First-principles data

| Compound | System | Method | Remark | ¹⁷O quadrupolar coupling constant C_Q [MHz] | Electric field gradient asymmetry parameter |
|---|---|---|---|---|---|
| amorphous InGaZnO4 of low density (5.53 g/cm³) | O atom (bonded to 1 In, 1 Ga and 1 Zn; 2.96 Å from the defect) at an O vacancy holding two H (charge 0; as two H on metals; the missing O was bonded to 2 In, 1 Ga and 1 Zn; nearest metals Ga at 1.7 Å, Zn at 2.1 Å, In at 2.5 Å, In at 2.8 Å and Ga at 2.9 Å) | DFT (r2SCAN) | such values missed their lab check; a learned potential made the glass | 5.69 | 0.29 |